Calculated properties

ωB97M-V//r2SCAN+rVV10 gives BCl3 adsorbed on diamond(100)-(2×1) with one H on each dimer atom (adsorbed as the whole molecule, 0.99 per square nanometre) (remark: not checked against measurements) an adsorption energy E_ads (negative = exothermic) of -0.40 eV.
r2SCAN+rVV10 gives an unsupported w-ZnO(0001) film (P6_3mc, 4 cation layers) (2×2 cell, with 1 × (O²⁻ added on the positive face and O²⁻ taken off on the negative face) per 36 Å² cell) (remark: not checked against measurements; rough, as the bare film leaves this phase) an energy change relative to the bare film per pair of surface charges added (negative = favorable) of 1.650 eV.
B2GP-PLYP-D3(BJ)//ωB97X-D3(BJ) gives the gas-phase ion-pair formation e⁻ + SnMe3(dmae) → SnMe2(dmae)⁺ + CH3⁻ + e⁻ (dmae: 2-dimethylaminoethoxo) (remark: not checked against measurements) a thermochemical threshold at 0 K of 7.64 eV.
r2SCAN+rVV10 predicts that an inhibitor layer of 2,2,6,6-tetramethyl-3,5-heptanedione (enol) (bound by Hthd → C11H19O2* + ½ H2) on clean molybdenum (110) surface (0.7 molecules per nm² in a 1.54 nm² surface cell) has a mean d_C-Mo at the adsorbate-surface interface of 2.31 Å, a mean d_O-Mo at the adsorbate-surface interface of 2.23 Å, an average Bader charge on each molecule's largest adsorbed fragment of -1.83 e and a μ_cell(inhibited) − μ_cell(uninhibited), positive for the positive end outward of 0.85 e Å.